r2SCAN gives YNbFe10 in Pmmm a magnetisation of 1.59 T and a spin polarisation at Fermi level of -44 %.
r2SCAN predicts that NiPd5Ga2 in Pbam, orthorhombic has a magnetisation of 0.14 T and a spin polarisation at Fermi level of -48 %.
r2SCAN+rVV10 gives (CH3NH3)2NaRuCl6 in C2/m a magnetisation of 0.039 T.
r2SCAN predicts that SrIr2Sb2 in P4/nmm, tetragonal has a magnetisation of 0.028 T and a spin polarisation at Fermi level of 23 %.
r2SCAN predicts that Nb6CrGa in Pm-3, cubic has a magnetisation of 0.077 T and a spin polarisation at Fermi level of -33 %.
r2SCAN predicts that FePdPtZn in I-4m2, tetragonal has a magnetisation of 0.80 T and a spin polarisation at Fermi level of -39 %.
r2SCAN predicts that Ba4Zn3Ga5 in P-6m2, hexagonal has a magnetisation of 0.004 T and a spin polarisation at Fermi level of -8 %.
r2SCAN+U gives Cs2LiCeF6 in Fm-3m, cubic a magnetisation of 0.065 T.
r2SCAN+rVV10 predicts that ZnNiMnTe3 in P21/m, monoclinic has a magnetisation of 0.27 T and a spin polarisation at Fermi level of 44 %.
r2SCAN gives ScHf4Co5 in P4/mmm, tetragonal a magnetisation of 0.30 T and a spin polarisation at Fermi level of 64 %.
r2SCAN gives NaCa4F10 in C2/m a magnetisation of 0.059 T.
r2SCAN predicts that Zr2AuGa in P4/mmm, tetragonal has a magnetisation of 0.069 T and a spin polarisation at Fermi level of -6 %.